Calculated properties

Cs<sub>2</sub>HgSnPo<sub>4</sub> (space group C2); r2SCAN+rVV10; mass per unit volume 6.77 g cm⁻³; E<sub>hull</sub> (compound itself excluded from the hull) 24 meV/atom; E<sub>coh</sub> 2.50 eV per atom
LiBa<sub>2</sub>InS<sub>4</sub> (space group I-4); r2SCAN+rVV10; E<sub>f</sub> -1.71 eV per atom
AgCuF<sub>4</sub> (space group P2<sub>1</sub>/c); r2SCANh; atomic volume 12.3 Å3/atom
SrCaH4 (space group P21/m); r2SCAN; E<sub>f</sub> -0.66 eV per atom
Hf<sub>4</sub>Ir<sub>7</sub>Si<sub>6</sub> (space group Im-3m); PBE; E<sub>f</sub> -0.97 eV per atom
VI<sub>2</sub>Br (space group C2/m); r2SCAN+rVV10; calculated band gap of the free-standing monolayer 0.52 eV
europium(II) metasilicate (EuSiO<sub>3</sub>) (space group Pm-3m); r2SCAN+U, with Eu²⁺ and U = 5 eV; energy position of the first unoccupied 4f state from r²SCAN+U 12.9 eV; position of the highest occupied 4f level (r2SCAN+U) 2.8 eV
boron oxyfluoride (BOF) (space group P2<sub>1</sub>); r2SCAN+D4; E<sub>f</sub> -2.74 eV per atom; vs measured: B3O3F3 (phase not stated): formation enthalpy -2454 kJ/mol (298.15 K, solution calorimetry)
Nb<sub>3</sub>S<sub>7</sub> (space group P-3); r2SCAN; mass per unit volume 3.79 g cm⁻³; E<sub>hull</sub> (compound itself excluded from the hull) 73 meV/atom; E<sub>coh</sub> 5.03 eV per atom; density of states at the Fermi energy 0.13 per eV per atom
Hg<sub>3</sub>Te<sub>2</sub>At<sub>2</sub> (space group I2<sub>1</sub>3); r2SCAN+rVV10; magnetic moment 0.00 μB/atom
Pr<sub>3</sub>Zr<sub>2</sub>Sb<sub>3</sub> (space group P4/mmm); r2SCAN+rVV10; E<sub>f</sub> -1.03 eV per atom
Na<sub>2</sub>Mn<sub>2</sub>Cl<sub>3</sub>F<sub>3</sub> (space group R32); r2SCAN; maximum magnetic moment on an individual atom 4.20 μB; μ<sub>0M</sub> 0.00 T; ferromagnetic stabilization energy relative to the lowest competing magnetic order -39 meV per magnetic atom
Mn<sub>2</sub>NF (space group I-42d); r2SCAN+U; calculated smallest valence-to-conduction band separation at the same k-point 1.66 eV
Pb<sub>2</sub>CdRuO<sub>6</sub> (space group C2/m); r2SCAN; maximum magnetic moment on an individual atom 1.18 μB; μ<sub>0M</sub> 0.17 T; absolute value of the spin polarization at E<sub>F</sub> 99 %; ferromagnetic stabilization energy relative to the lowest competing magnetic order 11 meV per magnetic atom
cubic perovskite RbMgF3 (space group Pm-3m); HSE06; E<sub>f</sub> -3.37 eV per atom
KNbI<sub>6</sub> (space group R-3); HSE06; calculated smallest valence-to-conduction band separation at the same k-point 1.36 eV